Relaxed structures from a DFT study of the reaction O-H* + ReF6 → O-ReF5* + HF (first ligand exchange) on α-cristobalite SiO2(101) with 4.9 single silanols per nm²

They can include metastable forms and reference structures, such as a clean host or a free molecule. Learned potentials proposed many of the starting structures, and made any amorphous part.

A slab (F5H15O64ReSi32, net moment 1 μB), relaxed in r2SCAN+rVV10 with the first 40 atoms held:
117
Lattice="12.8567 0 0 -2.0524 12.6918 0 0 0 25" pbc="T T F"
H 7.08 2.814 6
H 3.353 5.987 6
H -0.375 9.16 6
H 8.755 12.333 6
H 1.73 0.184 6.474
H 10.859 3.357 6.474
H 7.132 6.53 6.474
H 3.405 9.703 6.474
O 5.86 1.102 7.332
O 2.133 4.275 7.332
O 11.262 7.448 7.332
O 7.535 10.621 7.332
Si 6.589 2.542 7.355
Si 2.862 5.715 7.355
Si -0.866 8.888 7.355
Si 8.264 12.061 7.355
Si 2.254 0.295 7.843
O 9.267 0.518 7.774
Si 11.383 3.467 7.843
O 5.539 3.691 7.774
Si 7.656 6.64 7.843
O 1.812 6.864 7.774
Si 3.929 9.813 7.843
O 10.941 10.037 7.774
O 0 2.816 7.898
O 9.129 5.989 7.898
O 5.402 9.162 7.898
O 1.675 12.335 7.898
Si 5.232 0.017 8.345
O 2.383 1.84 8.29
Si 1.505 3.19 8.345
O 11.512 5.013 8.29
Si 10.634 6.363 8.345
O 7.785 8.186 8.29
Si 6.907 9.536 8.345
O 4.058 11.358 8.29
O 7.806 2.577 8.414
O 4.078 5.75 8.414
O 0.351 8.923 8.414
O 9.481 12.096 8.414
Si 9.111 1.723 8.841
Si 10.774 11.236 8.845
O 10.409 2.678 8.864
Si 5.377 4.891 8.852
O 6.678 5.848 8.863
Si 1.648 8.064 8.855
O 2.952 9.021 8.864
O -0.772 12.185 8.865
O 1.562 3.842 9.818
O 10.655 7.016 9.819
O 6.918 10.159 9.838
O 5.254 0.612 9.852
O 8.955 1.133 10.338
O 5.195 4.292 10.34
O 10.509 10.654 10.322
O 1.45 7.492 10.351
O 0.218 2.103 11.215
Si 4.643 0.364 11.323
Si 0.938 3.551 11.273
O 9.248 5.351 11.252
Si 10.035 6.764 11.286
O 5.535 8.49 11.326
Si 6.348 9.881 11.317
O 1.884 11.613 11.385
O -0.12 4.708 11.641
O 3.633 1.554 11.705
O 9.025 7.958 11.672
O 5.328 11.096 11.712
Si 9.547 1.385 11.824
O -0.273 10.118 11.816
Si -1.73 10.805 11.809
Si 5.741 4.48 11.855
Si 1.971 7.635 11.879
O 10.993 0.724 12.041
O 7.212 3.839 12.026
O 3.452 7.008 12.024
O 9.648 2.942 12.191
O 5.859 6.043 12.235
O -1.54 12.362 12.199
Si 12.549 1.05 12.333
Si 8.735 4.273 12.349
O 2.092 9.183 12.335
O 5.863 0.423 12.416
O 2.111 3.58 12.387
O 11.231 6.749 12.37
Si 4.979 7.385 12.384
O 7.526 9.938 12.41
Si 1.184 10.525 12.375
Si 5.188 12.351 12.684
O 8.499 0.622 12.81
Si 3.424 2.738 12.8
O 4.723 3.695 12.837
Si -0.34 5.858 12.766
O 0.961 6.816 12.837
Si 8.853 9.093 12.824
O 10.137 10.07 12.844
O -0.121 1.706 13.809
O 8.825 4.868 13.847
O 5.2 7.922 13.896
O 0.964 11.116 13.854
H 0.744 1.598 14.222
H 9.696 5.068 14.212
O -0.709 5.178 14.193
O 3.076 2.122 14.261
H 4.522 8.447 14.336
O 8.7 8.479 14.304
O 5.052 11.746 14.259
H -0.337 4.313 14.391
H 1.666 11.472 14.407
H 7.878 8.032 14.527
H 3.732 1.593 14.725
F 3.536 9.83 15.19
F 2.858 12.426 15.405
Re 4.39 11.376 15.868
F 5.79 10.317 16.433
F 7.213 0.157 16.68
F 3.492 11.048 17.421
